GeSiS4 (I-4), +2% biaxial strain in the (001) plane, other dimensions held / GLLB-SC / calculated E_g 4.07 eV